Simulation summary

Y2TcAl3 (space group P63/mmc) by r²SCAN → net magnetic moment 0.00 μB per atom
Ti7Te (space group Fm-3m) by PBEsol → net magnetic moment 0.00 μB per atom
Pt7SnSb2 (space group I4/mmm) by r²SCAN → net magnetic moment 0.00 μB per atom
La3NiGa (space group C2/m) by r²SCAN → net magnetic moment 0.00 μB per atom
SrAcAl (space group P63/mmc) by r²SCAN → net magnetic moment 0.00 μB per atom
tungsten pentoxide (space group P2/m) by r²SCAN+U+rVV10 → net magnetic moment 0.00 μB per atom
Ge2AsS2 (space group C2/m) by r²SCAN+D4 → net magnetic moment 0.00 μB per atom
TlNiS (space group I41/a) by LDA → net magnetic moment 0.00 μB per atom
wolframite-type manganese tungstate by r²SCAN → net magnetic moment 0.00 μB per atom
Ti2Mn (space group I4/mmm) by r²SCAN → net magnetic moment 0.38 μB per atom
InSn3Sb (space group P21/m) by r²SCAN+rVV10 → net magnetic moment 0.00 μB per atom
Sr2Sn (space group Pnma) by HSE06+D3 → net magnetic moment 0.00 μB per atom